Computed values

the reaction HCOOH* → COOH* + H* on Rh(111) precovered with 1.3 hfac per nm², 1.57 nm² cell, hfac: hexafluoroacetylacetonate by harmonic transition-state theory on rev-vdW-DF2 (remark: this method missed its lab check on clean surfaces' barriers; any barrier to entering the layer is left out) -> log10(s$_r$) at 300 °C, with s$_r$ the reactive sticking coefficient without blocking by the layer -0.6
amorphous oxide of In and Zn in the atomic ratio 2:1, O atom (bonded to 1 In and 2 Zn; to 2 In and 2 Zn without the defect; 3.48 Å from the defect) at an O vacancy (charge 0; the missing O was bonded to 3 In and 1 Zn; nearest metals In at 1.6 Å, Zn at 1.8 Å, In at 2.0 Å, In at 2.9 Å and In at 3.7 Å) by HSE06 on r2SCAN geometries (remark: such values missed their lab check; a learned potential made the glass; includes a lasting rearrangement of the glass) -> ¹⁷O quadrupolar coupling constant C_Q 3.82 MHz
SiO$_2$ (amorphous, surface OH: 4.1 nm⁻²), band of the bend of OH bonded to Si (the lower in wavenumber of 2 such; 3 modes per cell) at the reacting site before the step O-H* + O-Ru(C5H5)* → (O)2Ru* + CpH (earlier: RuCp2 binds at O-H and loses Cp as CpH), simulation cell of 1.5 nm² by PBEsol (remark: not checked against measurements; one small patch, and a learned potential made the glass; rough, from few k-points) -> per-cell infrared absorption intensity summed over x and y in the surface plane 690 km/mol
the gas-phase ligand exchange Rh(EtCp)(CO)2 + AlCl3 → RhCl(CO)2 + Al(EtCp)Cl2 by PW6B95-D3(BJ)//ωB97X-D3(BJ) (remark: not checked against measurements) -> 298 K enthalpy of the transition structure for elementary step 2 of 2 on the singlet PES relative to infinitely separated reactants -2.8 kJ/mol
gas-phase dissociative ionization e⁻ + NbCl5(PMe3) → NbCl5⁺ + PMe3 + 2 e⁻ by r2SCAN-D4//ωB97X-D3(BJ) (remark: not checked against measurements) -> thermodynamic threshold (T = 0 K) 11.28 eV
Ru(0001), with a full layer of H in fcc hollows, N atom (in a molecule with no bond to the surface; bonded to H, C and N) of intact adsorbed benzotriazole, coverage 0.99 per nm² by PBEsol ΔSCF on r2SCAN+rVV10 geometries (remark: not checked against measurements; a charge-transfer final state, so the main line may lie higher) -> core-level N 1s binding-energy shift (relative to N bonded to H, C and N in gaseous benzotriazole, after adding the adsorbate-free surface's work function) -1.28 eV
amorphous oxide with a metal composition of In:Ga:Zn = 2:1:2, nearest metal to an H on metal at interstitial H (charge -1) by HSE06 on r2SCAN geometries (remark: such values missed their lab check; a learned potential made the glass; some sites include a lasting rearrangement of the glass; most sites probably have a lower form) -> mean absolute ⁷¹Ga quadrupolar coupling constant C_Q over 5 sites where that atom is Ga 16.6 MHz, smallest magnitude of the ⁷¹Ga quadrupole coupling constant C_Q over 5 sites where the metal is Ga 10.3 MHz, magnitude of the strongest ⁷¹Ga NMR quadrupolar coupling C_Q among 5 such Ga sites 23.5 MHz, 1σ site-to-site scatter of the unsigned ⁷¹Ga quadrupole coupling C_Q (e²qQ/h) for 5 sites where the atom in question is Ga 6.0 MHz
adatom of Cl on the S face of free-standing Janus 2H-MoSSe monolayer by dielectric-dependent range-separated hybrid r2SCAN (remark: such values missed their lab check) -> (0/+) thermodynamic transition level above the valence band edge 0.88 eV, (0/+) thermodynamic transition level below the conduction band edge 1.72 eV, CTL (+1/0) w.r.t. vacuum -5.46 eV, (-/0) thermodynamic transition level above the valence band edge 1.74 eV, (-/0) thermodynamic transition level below the conduction band edge 0.85 eV, CTL (0/-1) w.r.t. vacuum -4.59 eV
amorphous oxide of Ga and Zn in the atomic ratio 2:1, O atom (neighbours Ga at 1.86 Å (which has 4 O), Ga at 1.89 Å (4 O), Ga at 2.00 Å (4 O); 2.62 Å from the defect) at an O vacancy (charge +1; the missing O was bonded to 2 Ga and 1 Zn; nearest metals Ga at 1.6 Å, Zn at 1.8 Å, Ga at 3.1 Å, Zn at 3.3 Å and Ga at 3.5 Å) by r2SCAN (remark: a learned potential made the glass; this form is never the stable one in HSE06) -> spin-up minus spin-down s-electron count in the atomic PAW sphere 0.009 electrons, p component of the local spin magnetization in the PAW sphere 0.034 electrons
bare Ge(001)-2×1 surface, reaction SiH2Cl2(g) → SiHCl2* + H* (dissociative adsorption; SiHCl2 goes to the B atom and H to the Ge atom) at the two atoms of one dimer (bare Ge and bare B), surface supercell of 2.56 nm² by HSE06-D3(BJ)//r2SCAN+rVV10 (remark: r2SCAN+rVV10 missed its lab check on barriers; a higher saddle may lie on the way; one fragment hasn't reached its own site; other bonds change too; the saddle covers only a later part of the step; the saddle covers only part of the step) -> activation energy for the back reaction 1.00 eV
amorphous oxide with a metal composition of In:Ga:Zn = 1:2:1, Ga atom (bonded to 4 O and 1 H; to 4 O without the defect; 1.88 Å from the defect) at interstitial H (charge -1; as H on metal; nearest metals Zn at 1.7 Å, Ga at 1.9 Å, Zn at 2.4 Å, Ga at 2.5 Å and In at 3.4 Å) by r2SCAN (remark: such values missed their lab check; a learned potential made the glass; usually not the lowest form at this charge) -> NQCC C_Q for Ga-71 -20.9 MHz, quadrupolar asymmetry parameter η$_Q$ 0.60
Si$_2$N$_2$O [Cmc2$_1$, orthorhombic], complex formed by a N-on-O antisite defect and an O-on-N antisite defect, lowest-energy configuration for each charge state by r2SCAN (remark: not checked against measurements) -> ΔV$_{rel}$ (q = -2, E$_F$ = E$_V$) 3.5 Å³, relaxation volume at charge -2, Fermi level at the bottom of the conduction band -17.8 Å³, strain derivative of the defect formation energy, dE_f/dε, for biaxial tension in the (001) plane, q = -2, E$_F$ at the VBM 22 meV/%, strain coefficient of the formation energy for uniaxial stress along [100], tension positive, charge state q = -2, E$_F$ = VBM 37 meV/%
interstitially incorporated Na in amorphous TiB$_2$, initially placed in the largest voids and relaxed, averaged over sites by PBEsol on r2SCAN geometries (remark: the same calculation in r2SCAN missed its lab check; a learned potential made the glass; an estimate, as the glass settled further at some sites; the glass settled further at some sites; single hops understate the barrier to diffusion) -> solution energy at the transition state of the lowest-barrier hop (bulk Na reference) 5.28 eV
single Ru-for-Si substitution 2.1 Å under the terminating Sc plane of ScSi(010), in the c < a < b setting by RPBE on rescaled rev-vdW-DF2 geometries (remark: the same calculation in rev-vdW-DF2 missed its lab check on pure metals; run without spin, though it may be magnetic; reference state: run without spin, though it may be magnetic) -> E$_{segr}$ from a like site at 5.4 Å depth to this site (negative if exothermic) -0.18 eV
amorphous oxide of Ga and Zn in the atomic ratio 1:2, O atom (neighbours Ga at 1.86 Å (which has 4 O), Ga at 2.01 Å (5 O), Zn at 2.07 Å (4 O), Zn at 2.37 Å (4 O)), undefected host, quenched structure no. 3, broadening width 1 eV, energies corrected to reproduce the experimental peak in ZnO by LAK with a full core hole on r2SCAN geometries (remark: such values missed their lab check; a learned potential made the glass) -> O K-edge absorption onset at a cross section of 0.25 Mb 532.07 eV, O K-edge absorption centroid position in the 528–548 eV window 538.53 eV, O K-edge NEXAFS peak position (1st of 2) 536.7 eV, absorption peak position E$_{peak}$ at the O K edge (peak 2 of 2) 541.2 eV
wurtzite AlN [P63mc], Ge on Al's site next to interstitial H, charge +1, spin 1/2, about Cs symmetry, nucleus: N with 4 Al at 1.89 to 1.93 Å and 1 H at 2.10 Å, 2.1 Å from the atom with the most spin by DD-PBE0 on HSE06 geometries (remark: this charge is never the stable one) -> a$_{iso}$(¹⁴N) 13.5 MHz, ¹⁴N dipolar HFCC A$_{dip}$ (A∥ = A$_{iso}$ + 2A_dip) 3.78 MHz, ¹⁴N quadrupole coupling constant e²qQ/h 0.24 MHz, spin density integrated over the atom's Voronoi cell 0.068 electrons
amorphous oxide with a metal composition of In:Ga:Zn = 5:1:3, O atom (bonded to 3 In and 1 Zn; 2.57 Å from the defect) at an O vacancy with one H 3.7 Å away (charge +1; as H on metal; the missing O was bonded to 3 In and 1 Zn; the metals nearest to the vacant site are Zn at 1.6 Å, In at 2.1 Å, In at 2.6 Å, Zn at 3.0 Å and In at 3.0 Å) by HSE06 on r2SCAN geometries (remark: such values missed their lab check; a learned potential made the glass) -> ¹⁷O quadrupolar coupling constant C_Q 2.54 MHz
clean Pt(111), surface Pt atom (bonded to 9 Pt, and to 2 Si of the adsorbate; 0.2 Å above the adsorbate-free surface's top heavy atom) beside reacted Si2H6 (split into 2 × SiH (on Pt) and 4 × H (on Pt)), adsorbed at a surface density of 0.94 × 10¹⁴ per cm² by r2SCAN ΔSCF on r2SCAN+rVV10 geometries (remark: its lab check passed, but had no case like this; other products may be lower) -> Pt 4f7/2 BE (vs. E$_F$, one-point calibration to experiment) 72.07 eV, binding energy offset of the platinum 4f7/2 photoemission peak from the substrate's own peak 1.01 eV, initial-state term of ΔE$_B$(Pt 4f7/2) relative to the substrate line 0.47 eV, ΔBE_final(Pt 4f7/2) vs. substrate peak 0.54 eV
HF on the Si-terminated PtSi(011) surface (axes b < a < c) with a precoverage of 5.7 F per nm², A = 1.58 nm² by rev-vdW-DF2 (remark: the surface itself rearranges; the layer rearranges into a lower form than its reference) -> total net Bader charge summed over the adsorbate atoms -0.01 e, change in work function due to adsorption -0.09 eV, highest harmonic wavenumber of the adsorbate 3719 1/cm
amorphous oxide with a metal composition of In:Ga:Zn = 2:3:1, O atom (neighbours Ga at 1.82 Å (which has 4 O), Ga at 1.83 Å (3 O), In at 2.22 Å (6 O); 4.03 Å from the defect) at an O vacancy holding one H (charge 0; as H on metal; the missing O was bonded to 3 In; nearest metals In at 2.0 Å, In at 2.1 Å, Ga at 2.4 Å, In at 2.6 Å and Ga at 3.1 Å) by HSE06 on r2SCAN geometries (remark: not checked against measurements; a learned potential made the glass; it may ionize in a larger cell; this form is never the stable one in HSE06) -> oxygen-17 isotropic hyperfine coupling (HFC) -47.1 MHz, principal ¹⁷O HFCC (smallest in magnitude) -34.1 MHz, intermediate-magnitude ¹⁷O A-tensor principal component -34.8 MHz, principal ¹⁷O HFCC (largest in magnitude) -72.5 MHz
alpha-Al$_2$O$_3$, complex formed by a F-on-O substitution and a Zr-on-Al substitution, lowest-energy configuration for each charge state by HSE06 (remark: the spin is unsure; the supercell may bias an open shell's anisotropy; a charge isn't stable at this strain; not checked against measurements) -> Fermi level above E$_V$ at which the stable charge state changes between 0 and -1, with +2% biaxial strain in the (001) plane 6.087 eV
surface obtained by adding 11.2 Cl atoms per nm² to the bare (100) face of TiN, recoil ejection of TiCl from the surface, outward normal recoil of the whole TiCl group, 1 Ti-N and 4 Ti-Cl bonds to the surface, Ti 2.28 Å below the highest atom, 0.71 nm² cell at 0 K by r2SCAN+rVV10 on r2SCAN geometries (remark: not checked against measurements) -> E$_{removal}$ (neutral TiCl to infinite separation, unrelaxed) 8.64 eV
the gas-phase protolysis PtF6 + PH3 → Pt(PH2)F5 + HF by PBE0-D3(BJ)//ωB97X-D3(BJ) (remark: the same calculation in ωB97M-V missed its lab check on transition metals' reaction enthalpies; a species has a lower, rearranged form; strong spin-orbit coupling is left out; a species is a high-lying triplet, not what would really form) -> enthalpy change of the reaction at 298 K -229.6 kJ/mol
the reaction CNH2* → CNH* + H* on Al-terminated D023-ZrAl3(110) by optB88-vdW//rev-vdW-DF2 (remark: the same calculation in rev-vdW-DF2 missed its lab check) -> transition-state energy relative to the adsorbed reactant 1.13 eV